DFT results

* Ti$_{2}$W$_{4}$CN$_{5}$ (#156), C-site B, 1/4 substitution: HSE06 hybrid DFT substitution energy E$_{sub}$ 1.24 eV
* HfTi3Al2C2 (P3m1), Zr substituting for Ti (site 3 of 3), 1 in 12: DFT (PBEsol) substitution energy E$_{sub}$ 0.26 eV
* stannite-type Cu$_{2}$CdSiTe$_{4}$, Cd-site Hf, 1/4 substitution: r2SCAN meta-GGA substitution energy E$_{sub}$ 1.06 eV
* Ag$_{2}$Bi$_{2}$O$_{2}$SSe (#99), S-site Cl, 1/4 substitution: r2SCAN+D3(BJ)-ATM substitution energy E$_{sub}$ 0.11 eV
* MgCd$_{2}$Se$_{3}$ (#1), Se-site Bi (site 1 of 6), 1/12 substitution: r2SCAN+D3(BJ) (remark: doubtful: it includes the strain energy of another functional's geometry) substitution energy E$_{sub}$ 3.33 eV
* merenskyite (PdTe$_{2}$), Te-site S, 1/36 substitution: r2SCAN meta-GGA substitution energy E$_{sub}$ 0.33 eV
* Ga5AlSb6 (Pmm2), In substituting for Ga (site 2 of 3), 1 in 10: rVV10 (remark: doubtful: it includes the strain energy of another functional's geometry) substitution energy E$_{sub}$ 0.18 eV
* K2Li2RhO4 (C2/m), Se substituting for O (3-fold site), 1 in 16: BLYP (remark: doubtful: it includes the strain energy of another functional's geometry) substitution energy E$_{sub}$ 2.86 eV
* Cd$_{6}$S$_{5}$Se (#47), S-site I (site 3 of 3), 1/20 substitution: HSE06 hybrid DFT substitution energy E$_{sub}$ 0.69 eV
* Ca4PdO6 (R-3c), S substituting for O, 1 in 24: DFT (PBEsol) substitution energy E$_{sub}$ 2.74 eV
* Ni2AgAl3 (P3m1), Co substituting for Ni (6-fold site), 1 in 8: PET-OMat-S (machine-learned potential) substitution energy E$_{sub}$ 0.29 eV
* Ti$_{10}$Sn$_{7}$ (#162), Ti-site Hf (14-fold site), 1/20 substitution: DFT (PBEsol) substitution energy E$_{sub}$ 0.07 eV
* Ba$_{2}$Hg (#139), Hg-site In, 1/9 substitution: rev-vdW-DF2 substitution energy E$_{sub}$ 0.15 eV
* MAX-phase V$_{2}$GaC, Ga-site Ir, 1/8 substitution: MACE-MPA-0 (machine-learned potential) substitution energy E$_{sub}$ 0.34 eV
* ordered In$_{0.25}$Ga$_{0.75}$Te$_{0.75}$Se$_{0.25}$ (#156), Se-site As, 1/4 substitution: rev-vdW-DF2 (remark: doubtful) substitution energy E$_{sub}$ 1.22 eV
* CsLiCdTe$_{2}$ (#119), Cs-site Rb, 1/9 substitution: r2SCAN+SOC (remark: doubtful: it includes the strain energy of another functional's geometry) substitution energy E$_{sub}$ 0.20 eV
* La$_{2}$Zn$_{2}$AsSbO$_{2}$ (#99), Zn-site Al, 1/8 substitution: DFT (PBEsol) (remark: doubtful) substitution energy E$_{sub}$ 0.34 eV
* Li2InAlSe4 (I-42m), Ti substituting for In, 1 in 4: PET-OMat-S+D3(BJ) (machine-learned potential) substitution energy E$_{sub}$ -0.28 eV
* La2PbSnO6 (R3), N substituting for O (3-fold site), 1 in 24: HSE06 hybrid DFT substitution energy E$_{sub}$ 5.01 eV
* W2TiSiC4 (P3m1), B substituting for C (next to 4 W), 1 in 16: HSE06 hybrid DFT substitution energy E$_{sub}$ 0.32 eV
* ordered Sr$_{0.5}$Ca$_{0.5}$RhGe (#99), Ca-site Ta, 1/4 substitution: DFT (PBEsol) substitution energy E$_{sub}$ 1.99 eV
* LN-type ZnSnO$_{3}$, Sn-site Ni, 1/8 substitution: r2SCAN meta-GGA substitution energy E$_{sub}$ 4.07 eV
* SrCa$_{2}$Zn$_{2}$ (#12), Sr-site Ba, 1/5 substitution: DFT (PBEsol) substitution energy E$_{sub}$ 0.06 eV
* NbIr (#51), Ir-site Ti (site 1 of 2), 1/12 substitution: HSE06 hybrid DFT substitution energy E$_{sub}$ 1.44 eV
* Mg$_{2}$NbRh$_{4}$In (#123), In-site Ga, 1/4 substitution: PET-OMat-S (machine-learned potential) substitution energy E$_{sub}$ -0.42 eV
* ordered Rb$_{0.8}$K$_{0.2}$H (#166), Rb-site Ba (site 2 of 2), 1/12 substitution: AM05 (remark: doubtful: it includes the strain energy of another functional's geometry) substitution energy E$_{sub}$ 0.18 eV
* Pt3Ag2 (P1), Li substituting for Ag (site 3 of 4), 1 in 12: MACE-MPA-0 (machine-learned potential) substitution energy E$_{sub}$ -1.27 eV
* Sc$_{3}$Pt$_{3}$CuGe$_{2}$ (#157), Sc-site Y, 1/9 substitution: r2SCAN meta-GGA substitution energy E$_{sub}$ 0.03 eV
* MgNiP (#194), P-site Te, 1/8 substitution: TPSS (remark: doubtful: it includes the strain energy of another functional's geometry) substitution energy E$_{sub}$ 1.03 eV
* MoRu$_{3}$Si$_{2}$ (#123), Ru-site Co (13-fold site), 1/12 substitution: HSE06 hybrid DFT substitution energy E$_{sub}$ 1.16 eV
* ordered MoAs$_{0.75}$P$_{0.25}$ (#6), As-site Si (site 1 of 3), 1/12 substitution: BEEF-vdW (remark: doubtful: it includes the strain energy of another functional's geometry) substitution energy E$_{sub}$ -0.18 eV
* η2-AlCu, Al-site Bi (next to 5 Al and 6 Cu), 1/15 substitution: r2SCAN meta-GGA substitution energy E$_{sub}$ 2.20 eV